DFT results

We ran PBE on a (100) film of BaIn4 (about 7 Å thick, with Li for the outermost In) and found that its work function is 2.79 eV.